DFT results

When hcp Zn (space group P6_3/mmc) is calculated with revPBE (remark: the same as without the splitting, since it has no polar mode), the highest Γ-point phonon frequency including LO-TO splitting is 132 cm^-1.
When Cr2O3 (space group R-3c) is calculated with revPBE+D3, the highest Γ-point phonon frequency including LO-TO splitting is 665 cm^-1.
When V2AlC MAX phase (space group P63/mmc) is calculated with BLYP (remark: the same as without the splitting, since it is a metal in BLYP), the highest Γ-point phonon frequency including LO-TO splitting is 651 cm^-1.
We ran r2SCAN+D3 on zincblende SiC and found that its highest Γ-point phonon frequency including LO-TO splitting is 990 cm^-1 and its LO phonon frequency at Γ is 990 cm^-1. Experiment gives SiC (F-43m) a zone-centre LO phonon of 972 cm⁻¹ (3C, bulk value).